Computed values

Calculations on a Ga atom (neighbours O at 1.82, 1.83 and 1.87 Å; H at 1.64 Å; nearest metal Ga at 3.11 Å; 1.64 Å from the defect) at an O vacancy holding two H (charge 0; as two H on metals; the missing O was bonded to 3 In and 1 Ga; nearest metals Ga at 1.9 Å, In at 2.3 Å, In at 2.4 Å, In at 2.8 Å and In at 3.6 Å) in low-density a-InGaZnO4 (ρ = 5.53 g/cm³) with r²SCAN ΔSCF (remark: not checked against measurements; a learned potential made the glass; includes a lasting rearrangement of the glass) yield an E_B(Ga 2p) − ⟨E_B(Ga 2p, defect-free film)⟩ of -0.11 eV.